Computed values

PdRuCo8 (P2/m), under biaxial strain of -2% in the (010) plane by PBEsol -> magnetic moment 1.28 μB/atom
TiBiSc2O6 (R32), at 2 GPa by PBE -> magnetic moment 0.08 μB/atom
MnS (Cmc21), +1.5% uniaxial strain along [100] by HSE06 -> magnetic moment 0.00 μB/atom
AgCrF3 (I4/mcm), ferromagnetic by PBE -> magnetic moment 0.75 μB/atom
GaVTe4 (P2/m) by PW91 -> magnetic moment 0.00 μB/atom
CuSnO2 (Imma) by PBE (remark: not the ground state) -> magnetic moment 0.18 μB/atom
FeZrO3 (R-3) by PBE+U -> magnetic moment 0.00 μB/atom
MnFeNi (I4mm), +1.5% [001] uniaxial strain by PBE (remark: not the ground state) -> magnetic moment 1.26 μB/atom
CrVMoO7 (P-1) by r2SCAN -> magnetic moment 0.30 μB/atom
Fe2AsI (P-6m2), at the lattice parameters of Fe2AsBr by PBEsol -> magnetic moment 0.85 μB/atom
Ti3V2S2Se8 (P3m1) by PBE -> magnetic moment 0.06 μB/atom
PdNi (R-3m) by LDA -> magnetic moment 0.52 μB/atom
MnFe2Pt (Pmm2), under biaxial strain of +3% in the (100) plane by r2SCAN -> magnetic moment 2.51 μB/atom
TiNbCo4 (Pmma) by PBEsol -> magnetic moment 0.08 μB/atom
Sr2NiNbO6 (Fm-3m) by PBE+U -> magnetic moment 0.10 μB/atom
L21 MnCu2Al by r2SCAN -> magnetic moment 0.96 μB/atom [experiment: saturation moment per atom = 1.02 μB (0 K)]